Computed values

According to r2SCAN meta-GGA, trimolybdenum silicide/zinc telluride (110) has an interface energy of 1.90 J/m².